First-principles data

Compound; Symmetry; Method; Electronic density of states at the Fermi level N(EF) [per eV per atom]
Zr3Ir2PdAl3; P-62m; r²SCAN; 0.41
WRh6Pt2; C2/m, #12; r²SCAN; 0.97
Pd9AlSn2; P4/mmm, #123; r²SCAN; 0.61
Y6Ni2S; P21/c, #14; r²SCAN; 0.86
SrCoSn2; Cmcm, #63; r²SCAN; 0.40
plutonium sesquicarbide; I-43d, #220; r²SCAN; 0.53
YAg2Sb2; Cmcm, #63; r²SCAN; 0.28
BaPd2In3; Cmcm; r²SCAN; 0.50
V6Mo5Fe; Immm, #71; r²SCAN; 0.60
Fe3Rh4Si; I4/mmm; r²SCAN; 0.48
CaPdZn; P-62m, #189; r²SCAN; 0.34
tetragonal Ni12P5; -; r²SCAN; 0.55